Calculated properties

Within RPBE ΔSCF on r2SCAN+rVV10 geometries, a surface Ta atom (bonded to H and 10 Ta; level with the adsorbate-free surface's top heavy atom) beside reacted SiH2I2 (split into SiH (on Ta), H (on Ta) and 2 × I (on Ta)) on adsorbate-free Ta(110) (at a coverage of 0.81/nm²) (remark: its lab check passed, but had no case like this; other products may be lower) is found to have a Ta 4f7/2 core-level binding energy relative to EF (calibrated against one experimental peak) of 21.86 eV and a Ta 4f7/2 binding energy shift relative to the substrate peak of 0.29 eV.